Q: What does GGA-PBE give for a (110) slab of monteponite (CdO) (11.8 Å film)?
A: The surface energy is 1.16 J/m^2.
Experiment gives CdO (Fm-3m) a mean surface energy of 0.5 J/m² (rough surface enthalpy from heat of dissolution of powder, heat of solution calorimetry).

Q: What does r²SCAN give for a (101) slab of tetragonal As2 Cs1 Fe2 (space group I4/mmm) (7.2 Å film) (remark: doubtful: it includes the strain energy of another functional's geometry)?
A: The surface energy is 0.58 J/m^2.